Compound	Symmetry	Theory	Remark	Result
MgYSiGe₂	P3m1, trigonal	MACE-MPA-0 (machine-learned potential)	without LO-TO splitting	ω_max(Γ) 269 cm⁻¹
VRhSn	F-43m	r²SCAN	-	cell volume per atom 18.2 Å³/atom